First-principles data

[r2SCAN] 3C-gallium monophosphide, Sr substituting for Ga (Sr_{Ga}): Bader charge on Sr for defect charge state q = +1 = 1.42 e, Bader charge on Sr for defect charge state q = 0 = 1.38 e, Bader charge on Sr for defect charge state q = -1 = 1.38 e
[r2SCAN+rVV10] SrF2 (111), top Sr atom (originally bonded to 7 F) carrying 2 Br (the surface has 2 F fewer), 1.29 nm² slab cell (remark: a state may be metastable): Bader partial charge on the strontium atom = 1.67 e, total Bader charge on the ligands = -1.61 e, Δz of the Sr atom (positive outward) = 0.03 Å, minimum Sr-surface bond length = 2.42 Å, number of remaining Sr–surface bonds = 5